Compound & Symmetry & Method & Remark & Result \\
\hline
MgHfCoPt & F$\bar{4}$3m & r²SCAN & - & reflectance (450 nm) 46 %; reflectance (550 nm) 50 %; reflectance (633 nm) 48 %; reflectance (650 nm) 49 % \\
TiPN$_{3}$ & Amm2 & r²SCAN & - & electron density of states mass 1.9 m_e; effective density of conduction states at 300 K 6.5e+19 per cm³; distance to the next conduction band 1.72 eV; hole mass 1.1 m_e; hole density of states mass 3.2 m_e; effective density of valence states at 300 K 1.4e+20 per cm³ \\
YPt$_{9}$Sn$_{2}$ & P4/mmm & r²SCAN & - & mean Bader charge (Y) 1.80 e; mean Bader charge (Pt) -0.48 e; mean Bader charge (Sn) 1.24 e \\
PbSe$_{2}$ & Pa$\bar{3}$ & r²SCAN+rVV10 shifted to the HSE06 gap & - & refractive index at long wavelengths 3.23; electronic permittivity 10.5; refractive index at 589 nm 3.18; onset of direct absorption at 1 per μm 1.22 eV; calculated onset above band gap 0.30 eV; onset of direct absorption at 10 per μm 1.55 eV \\
TlZnInCl$_{6}$ & P312 & r²SCAN+rVV10 & - & hole mass (in the ab plane) 1.2 m_e; hole mass (along c) 0.51 m_e \\
ScPuO$_{5}$ & C2/c & r²SCAN+U & - & energy above hull 193 meV/atom; density 6.29 g/cm³ \\
Tl$_{3}$PaV$_{2}$Te$_{6}$ & C2/m & r²SCAN+rVV10 & - & formation energy -0.64 eV/atom \\
ordered CsMg$_{0.5}$Zn$_{0.5}$Cl$_{3}$ & R$\bar{3}$m & r²SCAN+rVV10 & - & mean Bader charge (Cs) 0.87 e; mean Bader charge (Mg) 1.74 e; mean Bader charge (Zn) 1.24 e; mean Bader charge (Cl) -0.79 e \\
LiGe$_{2}$VO$_{6}$ & P2$_{1}$/c & r²SCAN+U & - & electrons per atom (filled shells, Ge 4s) 0.5; band centre from the valence band top (filled shells, Ge 4s) -9.05 eV; electrons per atom (filled shells, Ge 4p) 1.0; band centre from the valence band top (filled shells, Ge 4p) -5.96 eV; electrons per atom (filled shells, V 3d) 3.1; band centre from the valence band top (filled shells, V 3d) -2.11 eV \\
YScIn$_{2}$ & Pmmm & r²SCAN & - & log moment slope with log volume 0.41; hydrostatic bulk modulus 66.0 GPa \\
CsRb$_{2}$Cl$_{3}$ & P$\bar{3}$m1 & r²SCAN+rVV10 & - & calculated least direct gap 5.49 eV \\
C$_{2}$H$_{10}$BGa & P2$_{1}$2$_{1}$2$_{1}$ & r²SCAN+rVV10 & - & mean Bader charge (Ga) 1.34 e; mean Bader charge (B) 1.80 e; mean Bader charge (C) -0.45 e; mean Bader charge (H) -0.22 e \\
CsLiRuF$_{6}$ & P312 & r²SCAN + spin-orbit coupling & - & magnetic anisotropy constant -7.24 MJ/m³; magnetic anisotropy energy -7.2 meV per magnetic atom; spin magnetisation 0.15 T \\
Nb$_{4}$Ru$_{4}$Ir$_{5}$ & I4/m & r²SCAN & - & nearest neighbours (Ru–Ru) 2.62 Å; nearest neighbours (Nb–Ir) 2.68 Å \\
Sc$_{4}$RhPd$_{2}$ & R$\bar{3}$m & r²SCAN & - & interband ε2 (3 eV) 8.1; interband ε2 (5 eV) 9.9 \\
Rb3La3HfS8 & R-3m & r²SCAN+rVV10 & - & nearest neighbours (Hf–S) 2.59 Å; nearest neighbours (La–S) 2.86 Å; nearest neighbours (Rb–S) 3.32 Å \\
Sc$_{6}$NiCu$_{5}$ & Cmmm & r²SCAN & - & resistivity times mean free path along worst axis 12.8 ×10⁻¹⁶ Ω m² \\
ScTiRu2 & P4/mmm & r²SCAN & - & permittivity at 633 nm (ε1) 12; permittivity at 633 nm (ε2) 28 \\
EuZnIO$_{6}$ & P312 & r²SCAN & - & nearest neighbours (I–O) 1.88 Å; nearest neighbours (Zn–O) 2.08 Å; nearest neighbours (Eu–O) 2.36 Å \\
Zr2TiZn5 & I4/mmm & r²SCAN & - & states at the Fermi level per eV per atom of its element (Zr 4d) 0.78; states at the Fermi level per eV per atom of its element (Ti 3d) 0.75; states at the Fermi level per eV per atom of its element (Zn 3d) 0.009 \\
Rb$_{2}$In$_{7}$Bi & P$\bar{4}$m2 & r²SCAN & - & reflectance (450 nm) 53 %; reflectance (550 nm) 55 %; reflectance (633 nm) 59 %; reflectance (650 nm) 59 % \\
Mn$_{2}$VO$_{3}$(PO$_{4}$) & Cm & HSE & - & calculated band gap 2.59 eV \\
Ba5Pd2 & C2/c & r²SCAN & elastically unstable & elastic constant (C11) 19.4 GPa; elastic constant (C12) 8.6 GPa; elastic constant (C13) 9.4 GPa; elastic constant (C22) 29.2 GPa; elastic constant (C23) 11.0 GPa; elastic constant (C33) 34.9 GPa \\
Os$_{2}$NBr$_{8}$ & C2/m & r²SCAN+rVV10 shifted to the HSE06 gap & - & calculated onset above band gap 0.06 eV; onset of direct absorption at 10 per μm 0.87 eV; efficiency of an ideal solar cell 0.5 μm thick by direct absorption 24.4 % \\